First-principles data

Q: What does r²SCAN + spin-orbit coupling + Boltzmann transport with a constant relaxation time give for SrCu [P6<sub>3</sub>/mmc] (after r2SCAN structural relaxation) (remark: the same calculation in r2SCAN missed its lab check on Hall coefficients for a constant mean free path; without dispersion, so weakly bound layers or chains may lie too far apart)?
A: The normal Hall coefficient at 295 K (low field along a, negative for n-type conduction) is -3.51 ×10⁻¹⁰ m³/C, the weak-field ordinary Hall constant at 295 K for a c-axis field (positive if hole-like) is 3.73 ×10⁻¹⁰ m³/C and the orientationally averaged weak-field ordinary Hall coefficient at 295 K is -1.09 ×10⁻¹⁰ m³/C.

Task: estimate the r²SCAN + spin-orbit coupling + Boltzmann transport with a constant mean free path result for KCu<sub>2</sub>Se<sub>2</sub> [I4/mmm] (after r2SCAN structural relaxation) (remark: the same calculation in r2SCAN missed its lab check; so anisotropic that a polycrystal's value can lie far from the mean).
Answer: normal Hall coefficient at 295 K (low field along a, negative for n-type conduction) 5.91 ×10⁻¹⁰ m³/C, weak-field ordinary Hall constant at 295 K for a c-axis field (positive if hole-like) 2.67 ×10⁻¹⁰ m³/C and orientationally averaged weak-field ordinary Hall coefficient at 295 K 4.83 ×10⁻¹⁰ m³/C

Task: estimate the PBEsol + Boltzmann transport with a constant relaxation time result for theta-CuGa<sub>2</sub> (after r2SCAN structural relaxation) (remark: the same calculation in r2SCAN missed its lab check on Hall coefficients for a constant mean free path; a component's sign depends on the scattering that is assumed).
Answer: normal Hall coefficient at 295 K (low field along a, negative for n-type conduction) -0.352 ×10⁻¹⁰ m³/C, weak-field ordinary Hall constant at 295 K for a c-axis field (positive if hole-like) 0.050 ×10⁻¹⁰ m³/C and orientationally averaged weak-field ordinary Hall coefficient at 295 K -0.218 ×10⁻¹⁰ m³/C

Task: estimate the LAK + Boltzmann transport with a constant relaxation time result for SrPtSn [Pnma] (r²SCAN geometry, b < a < c setting) (remark: the same calculation in r2SCAN missed its lab check on Hall coefficients for a constant mean free path; the mean Hall coefficient's sign depends on the scattering that is assumed).
Answer: normal Hall coefficient at 295 K (low field along a, negative for n-type conduction) 6.02 ×10⁻¹⁰ m³/C, low-field Hall coefficient R<sub>0</sub> for H ∥ b at T = 295 K -1.89 ×10⁻¹⁰ m³/C, weak-field ordinary Hall constant at 295 K for a c-axis field (positive if hole-like) 3.71 ×10⁻¹⁰ m³/C and orientationally averaged weak-field ordinary Hall coefficient at 295 K 2.62 ×10⁻¹⁰ m³/C

Task: estimate the r²SCAN + Boltzmann transport with a constant relaxation time result for YNiAl<sub>3</sub> [Pnma] (r²SCAN geometry, b < a < c setting) (remark: this method missed its lab check on Hall coefficients for a constant mean free path; a component's sign depends on the scattering that is assumed; so anisotropic that a polycrystal's value can lie far from the mean).
Answer: normal Hall coefficient at 295 K (low field along a, negative for n-type conduction) 4.40 ×10⁻¹⁰ m³/C, low-field Hall coefficient R<sub>0</sub> for H ∥ b at T = 295 K 4.98 ×10⁻¹⁰ m³/C, weak-field ordinary Hall constant at 295 K for a c-axis field (positive if hole-like) 1.38 ×10⁻¹⁰ m³/C and orientationally averaged weak-field ordinary Hall coefficient at 295 K 3.59 ×10⁻¹⁰ m³/C

Q: What does LAK + Boltzmann transport with a constant mean free path give for ScRuSi [Pnma] (r2SCAN structure, axes b < a < c) (remark: the same calculation in r2SCAN missed its lab check; so anisotropic that a polycrystal's value can lie far from the mean)?
A: The normal Hall coefficient at 295 K (low field along a, negative for n-type conduction) is 3.02 ×10⁻¹⁰ m³/C, the low-field Hall coefficient R<sub>0</sub> for H ∥ b at T = 295 K is 4.11 ×10⁻¹⁰ m³/C, the weak-field ordinary Hall constant at 295 K for a c-axis field (positive if hole-like) is 4.76 ×10⁻¹⁰ m³/C and the orientationally averaged weak-field ordinary Hall coefficient at 295 K is 3.96 ×10⁻¹⁰ m³/C.

Q: What does LAK + Boltzmann transport with a constant relaxation time give for La<sub>2</sub>NiGa<sub>10</sub> [I4/mmm] (after r2SCAN structural relaxation) (remark: the same calculation in r2SCAN missed its lab check on Hall coefficients for a constant mean free path; a component's sign depends on the scattering that is assumed; so anisotropic that a polycrystal's value can lie far from the mean)?
A: The normal Hall coefficient at 295 K (low field along a, negative for n-type conduction) is 19.2 ×10⁻¹⁰ m³/C, the weak-field ordinary Hall constant at 295 K for a c-axis field (positive if hole-like) is 6.09 ×10⁻¹⁰ m³/C and the orientationally averaged weak-field ordinary Hall coefficient at 295 K is 14.8 ×10⁻¹⁰ m³/C.

Task: estimate the r²SCAN + spin-orbit coupling + Boltzmann transport with a constant mean free path result for SrMgPt [Pnma] (r²SCAN geometry, b < a < c setting) (remark: the same calculation in r2SCAN missed its lab check; the mean Hall coefficient's sign depends on the scattering that is assumed).
Answer: normal Hall coefficient at 295 K (low field along a, negative for n-type conduction) -3.29 ×10⁻¹⁰ m³/C, low-field Hall coefficient R<sub>0</sub> for H ∥ b at T = 295 K 3.42 ×10⁻¹⁰ m³/C, weak-field ordinary Hall constant at 295 K for a c-axis field (positive if hole-like) -0.625 ×10⁻¹⁰ m³/C and orientationally averaged weak-field ordinary Hall coefficient at 295 K -0.164 ×10⁻¹⁰ m³/C

Q: What does r²SCAN + Boltzmann transport with a constant mean free path give for YPdIn [P-62m] (after r2SCAN structural relaxation) (remark: this method missed its lab check; may not be converged; so anisotropic that a polycrystal's value can lie far from the mean)?
A: The normal Hall coefficient at 295 K (low field along a, negative for n-type conduction) is 0.436 ×10⁻¹⁰ m³/C, the weak-field ordinary Hall constant at 295 K for a c-axis field (positive if hole-like) is 6.56 ×10⁻¹⁰ m³/C and the orientationally averaged weak-field ordinary Hall coefficient at 295 K is 2.48 ×10⁻¹⁰ m³/C.

Q: What does r²SCAN + spin-orbit coupling + Boltzmann transport with a constant mean free path give for SrNb<sub>4</sub>O<sub>6</sub> [P4/mmm] (after r2SCAN structural relaxation) (remark: the same calculation in r2SCAN missed its lab check; the mean Hall coefficient's sign depends on the scattering that is assumed; so anisotropic that a polycrystal's value can lie far from the mean; numerically unsure, as it hardly conducts in one direction)?
A: The normal Hall coefficient at 295 K (low field along a, negative for n-type conduction) is 9.38 ×10⁻¹⁰ m³/C, the weak-field ordinary Hall constant at 295 K for a c-axis field (positive if hole-like) is -2.94 ×10⁻¹⁰ m³/C and the orientationally averaged weak-field ordinary Hall coefficient at 295 K is 5.27 ×10⁻¹⁰ m³/C.

Task: estimate the r²SCAN + Boltzmann transport with electron-phonon scattering result for BaCu<sub>2</sub>Ga [R-3m] (remark: this method missed its lab check on Hall coefficients for a constant mean free path; so anisotropic that a polycrystal's value can lie far from the mean).
Answer: normal Hall coefficient at 295 K (low field along a, negative for n-type conduction) 1.41 ×10⁻¹⁰ m³/C, weak-field ordinary Hall constant at 295 K for a c-axis field (positive if hole-like) 1.41 ×10⁻¹⁰ m³/C, orientationally averaged weak-field ordinary Hall coefficient at 295 K 1.41 ×10⁻¹⁰ m³/C and lattice-scattering-limited Hall mobility at 295 K based on averages over directions 6.5 cm2/V·s

Task: estimate the r²SCAN + spin-orbit coupling + Boltzmann transport with a constant mean free path result for Ti3Pd5 [P4/mmm] (r2SCAN structure) (remark: the same calculation in r2SCAN missed its lab check; the lattice has imaginary phonons at 295 K in one or more functionals; the mean Hall coefficient's sign depends on the scattering that is assumed; so anisotropic that a polycrystal's value can lie far from the mean).
Answer: normal Hall coefficient at 295 K (low field along a, negative for n-type conduction) 0.184 ×10⁻¹⁰ m³/C, weak-field ordinary Hall constant at 295 K for a c-axis field (positive if hole-like) 0.976 ×10⁻¹⁰ m³/C and orientationally averaged weak-field ordinary Hall coefficient at 295 K 0.448 ×10⁻¹⁰ m³/C

Q: What does PBEsol + Boltzmann transport with a constant relaxation time give for LaAuCd [P-62m] (r2SCAN structure) (remark: the same calculation in r2SCAN missed its lab check on Hall coefficients for a constant mean free path; a component's sign depends on the scattering that is assumed)?
A: The normal Hall coefficient at 295 K (low field along a, negative for n-type conduction) is 1.36 ×10⁻¹⁰ m³/C, the weak-field ordinary Hall constant at 295 K for a c-axis field (positive if hole-like) is 8.58 ×10⁻¹⁰ m³/C and the orientationally averaged weak-field ordinary Hall coefficient at 295 K is 3.77 ×10⁻¹⁰ m³/C.

Q: What does r²SCAN + Boltzmann transport with a constant mean free path give for K4P3 [Cmcm] (r2SCAN structure, axes a < b < c) (remark: this method missed its lab check; without dispersion, so weakly bound layers or chains may lie too far apart; a component's sign depends on the scattering that is assumed; so anisotropic that a polycrystal's value can lie far from the mean; numerically unsure, as it hardly conducts in one direction)?
A: The normal Hall coefficient at 295 K (low field along a, negative for n-type conduction) is 123 ×10⁻¹⁰ m³/C, the low-field Hall coefficient R<sub>0</sub> for H ∥ b at T = 295 K is -1.50 ×10⁻¹⁰ m³/C, the weak-field ordinary Hall constant at 295 K for a c-axis field (positive if hole-like) is -4.54 ×10⁻¹⁰ m³/C and the orientationally averaged weak-field ordinary Hall coefficient at 295 K is 38.9 ×10⁻¹⁰ m³/C.

Task: estimate the r²SCAN + Boltzmann transport with a constant mean free path result for PtSn4-type IrSn<sub>4</sub> (at the r2SCAN equilibrium geometry, lattice constants ordered c < a < b) (remark: this method missed its lab check).
Answer: normal Hall coefficient at 295 K (low field along a, negative for n-type conduction) 5.47 ×10⁻¹⁰ m³/C, low-field Hall coefficient R<sub>0</sub> for H ∥ b at T = 295 K 5.37 ×10⁻¹⁰ m³/C, weak-field ordinary Hall constant at 295 K for a c-axis field (positive if hole-like) 5.04 ×10⁻¹⁰ m³/C and orientationally averaged weak-field ordinary Hall coefficient at 295 K 5.29 ×10⁻¹⁰ m³/C

Q: What does LAK + Boltzmann transport with a constant relaxation time give for TiAs [P63/mmc] (r2SCAN structure) (remark: the same calculation in r2SCAN missed its lab check on Hall coefficients for a constant mean free path)?
A: The normal Hall coefficient at 295 K (low field along a, negative for n-type conduction) is -0.292 ×10⁻¹⁰ m³/C, the weak-field ordinary Hall constant at 295 K for a c-axis field (positive if hole-like) is -1.84 ×10⁻¹⁰ m³/C and the orientationally averaged weak-field ordinary Hall coefficient at 295 K is -0.807 ×10⁻¹⁰ m³/C.

Task: estimate the HSE06 + Boltzmann transport with a constant relaxation time result for Nb7B6C3 [Cmmm] (r2SCAN structure, axes a < c < b) (remark: the same calculation in r2SCAN missed its lab check on Hall coefficients for a constant mean free path; so anisotropic that a polycrystal's value can lie far from the mean).
Answer: normal Hall coefficient at 295 K (low field along a, negative for n-type conduction) -10.6 ×10⁻¹⁰ m³/C, low-field Hall coefficient R<sub>0</sub> for H ∥ b at T = 295 K -9.18 ×10⁻¹⁰ m³/C, weak-field ordinary Hall constant at 295 K for a c-axis field (positive if hole-like) -5.73 ×10⁻¹⁰ m³/C and orientationally averaged weak-field ordinary Hall coefficient at 295 K -8.51 ×10⁻¹⁰ m³/C

Task: estimate the PBEsol + Boltzmann transport with a constant mean free path result for L12 Ni3Sn [Pm-3m] (r2SCAN structure) (remark: the same calculation in r2SCAN missed its lab check; the mean Hall coefficient's sign depends on the scattering that is assumed).
Answer: initial slope dρ_H/dB of the ordinary Hall resistivity at 295 K (negative if electron-like) 5.74 ×10⁻¹⁰ m³/C

Q: What does PBEsol + Boltzmann transport with a constant relaxation time give for YMgIn [P-62m] (r2SCAN structure) (remark: the same calculation in r2SCAN missed its lab check on Hall coefficients for a constant mean free path; the mean Hall coefficient's sign depends on the scattering that is assumed; so anisotropic that a polycrystal's value can lie far from the mean)?
A: The normal Hall coefficient at 295 K (low field along a, negative for n-type conduction) is -17.7 ×10⁻¹⁰ m³/C, the weak-field ordinary Hall constant at 295 K for a c-axis field (positive if hole-like) is 73.0 ×10⁻¹⁰ m³/C and the orientationally averaged weak-field ordinary Hall coefficient at 295 K is 12.6 ×10⁻¹⁰ m³/C.

Task: estimate the HSE06 + Boltzmann transport with a constant mean free path result for NaAuIn<sub>2</sub> [Cmcm] (r2SCAN-optimized geometry with lattice parameters a < c < b) (remark: the same calculation in r2SCAN missed its lab check; the mean Hall coefficient's sign depends on the scattering that is assumed).
Answer: normal Hall coefficient at 295 K (low field along a, negative for n-type conduction) -0.025 ×10⁻¹⁰ m³/C, low-field Hall coefficient R<sub>0</sub> for H ∥ b at T = 295 K 1.17 ×10⁻¹⁰ m³/C, weak-field ordinary Hall constant at 295 K for a c-axis field (positive if hole-like) 1.78 ×10⁻¹⁰ m³/C and orientationally averaged weak-field ordinary Hall coefficient at 295 K 0.978 ×10⁻¹⁰ m³/C

Task: estimate the r²SCAN + Boltzmann transport with electron-phonon scattering result for fcc Li (remark: this method missed its lab check on Hall coefficients for a constant mean free path).
Answer: initial slope dρ_H/dB of the ordinary Hall resistivity at 295 K (negative if electron-like) -1.26 ×10⁻¹⁰ m³/C and Hall mobility limited by electron-phonon scattering at T = 295 K 14 cm2/V·s

Task: estimate the HSE06 + Boltzmann transport with a constant relaxation time result for BaAu5 [P6/mmm] (r2SCAN structure) (remark: the same calculation in r2SCAN missed its lab check on Hall coefficients for a constant mean free path; a component's sign depends on the scattering that is assumed; so anisotropic that a polycrystal's value can lie far from the mean).
Answer: normal Hall coefficient at 295 K (low field along a, negative for n-type conduction) 0.445 ×10⁻¹⁰ m³/C, weak-field ordinary Hall constant at 295 K for a c-axis field (positive if hole-like) -3.19 ×10⁻¹⁰ m³/C and orientationally averaged weak-field ordinary Hall coefficient at 295 K -0.768 ×10⁻¹⁰ m³/C

Task: estimate the PBEsol + Boltzmann transport with electron-phonon scattering result for CrB-type SrGe [Cmcm] (c < a < b setting) (remark: the same calculation in r2SCAN missed its lab check on Hall coefficients for a constant mean free path; so anisotropic that a polycrystal's value can lie far from the mean).
Answer: normal Hall coefficient at 295 K (low field along a, negative for n-type conduction) -9.36 ×10⁻¹⁰ m³/C, low-field Hall coefficient R<sub>0</sub> for H ∥ b at T = 295 K 12.0 ×10⁻¹⁰ m³/C, weak-field ordinary Hall constant at 295 K for a c-axis field (positive if hole-like) -8.53 ×10⁻¹⁰ m³/C, orientationally averaged weak-field ordinary Hall coefficient at 295 K -1.95 ×10⁻¹⁰ m³/C and lattice-scattering-limited Hall mobility at 295 K based on averages over directions 5.5 cm2/V·s

Task: estimate the PBEsol + Boltzmann transport with a constant mean free path result for BaRh<sub>2</sub>P<sub>2</sub> [I4/mmm] (after r2SCAN structural relaxation) (remark: the same calculation in r2SCAN missed its lab check; a component's sign depends on the scattering that is assumed).
Answer: normal Hall coefficient at 295 K (low field along a, negative for n-type conduction) -1.21 ×10⁻¹⁰ m³/C, weak-field ordinary Hall constant at 295 K for a c-axis field (positive if hole-like) -0.745 ×10⁻¹⁰ m³/C and orientationally averaged weak-field ordinary Hall coefficient at 295 K -1.06 ×10⁻¹⁰ m³/C